First-principles data

gas-phase abstraction Ru(cod)(CO)3 + OH → Ru(cyclo[CH2CH2CHCHCH2CHCHCH])(CO)3 + H2O, cod: 1,5-cyclooctadiene | PBE0-D3(BJ)//ωB97X-D3(BJ) (remark: the same calculation in ωB97M-V missed its lab check on activation energies) | activation enthalpy ΔH‡ at 298 K for the doublet pathway from isolated reactants -28.4 kJ mol⁻¹
gas-phase reaction of MoBr₄ with (CH₃)₃CNH₂ to form Mo((CH₃)₃CNH)Br₃ by proton transfer and HBr elimination | PW6B95-D3(BJ)//ωB97X-D3(BJ) (remark: the same calculation in ωB97M-V missed its lab check on activation energies) | activation enthalpy at 298 K relative to the separated reactants on the triplet surface 38.8 kJ mol⁻¹
reaction of GeH₄ with HBr to form GeH₃Br and H₂ in the gas phase | PW6B95-D3(BJ)//ωB97X-D3(BJ) (remark: the same calculation in ωB97M-V missed its lab check on activation energies) | activation enthalpy at 298 K relative to the separated reactants on the singlet surface 152.3 kJ mol⁻¹
the gas-phase protolysis AlH(CH3)(OH) + H2O → AlH(OH)2 + CH4 | PW6B95-D3(BJ)//ωB97X-D3(BJ) (remark: the same calculation in ωB97M-V missed its lab check on activation energies) | activation enthalpy at 298 K relative to the separated reactants on the singlet surface -7.9 kJ mol⁻¹
SiCl(CH₂CH₃)₂(CH₃) + Zn(C₂H₅)₂ → SiCl(CH₂CH₃)₃ + Zn(C₂H₅)(CH₃) (gas-phase ligand exchange) | PW6B95-D3(BJ)//ωB97X-D3(BJ) (remark: not checked against measurements; a lower saddle may exist) | activation enthalpy at 298 K relative to the separated reactants on the singlet surface 161.7 kJ mol⁻¹
gas-phase reaction of Al(CH₃)₃ with (CH₃)₂NNH₂ to form Al(CH₃N(CH₃)NH)(CH₃)₂ by proton transfer and CH₄ elimination | CCSD(T)//ωB97X-D3(BJ) (remark: the same calculation in ωB97M-V missed its lab check on activation energies) | activation enthalpy at 298 K relative to the separated reactants on the singlet surface 11.5 kJ mol⁻¹
reaction of PtClF(CO)₂ with HF to form PtF₂(CO)₂ and HCl in the gas phase | PW6B95-D3(BJ)//ωB97X-D3(BJ) (remark: the same calculation in ωB97M-V missed its lab check on activation energies) | activation enthalpy at 298 K relative to the separated reactants on the singlet surface 84.8 kJ mol⁻¹
SiH₂I₂ + BBr₃ → SiHBrI₂ + BHBr₂ (gas-phase ligand exchange) | ωB97M-V//ωB97X-D3(BJ) (remark: not checked against measurements) | activation enthalpy at 298 K relative to the separated reactants on the singlet surface 77.8 kJ mol⁻¹
HfH₂(CH₃O)₂ + AlH₃ → HfH₃(CH₃O) + AlH₂(CH₃O) (gas-phase ligand exchange) | CCSD(T)//ωB97X-D3(BJ) (remark: not checked against measurements; the saddle lies below the separated products; its basis overbinds saddles with such heavy atoms, so the barrier is probably too low) | activation enthalpy at 298 K relative to the separated reactants on the singlet surface -63.7 kJ mol⁻¹
the gas-phase protolysis VCl4 + CH3CH(CH3)OH → V(CH3CH(CH3)O)Cl3 + HCl | PW6B95-D3(BJ)//ωB97X-D3(BJ) (remark: the same calculation in ωB97M-V missed its lab check on activation energies) | activation enthalpy ΔH‡ at 298 K for the doublet pathway from isolated reactants 6.7 kJ mol⁻¹
the gas-phase abstraction PtCl2(CO)2 + GeH3 → PtCl(CO)2 + GeH3Cl | CCSD(T)//ωB97X-D3(BJ) (remark: the same calculation in ωB97M-V missed its lab check on activation energies; strong spin-orbit coupling is left out; its basis overbinds saddles with such heavy atoms, so the barrier is probably too low) | activation enthalpy ΔH‡ at 298 K for the doublet pathway from isolated reactants -25.7 kJ mol⁻¹
reaction of SiCl₂(NH₂)₂ with NH₃ to form SiCl(NH₂)₃ and HCl in the gas phase | PBE0-D3(BJ)//ωB97X-D3(BJ) (remark: the same calculation in ωB97M-V missed its lab check on activation energies; the saddle lies below the separated products) | activation enthalpy at 298 K relative to the separated reactants on the singlet surface -4.1 kJ mol⁻¹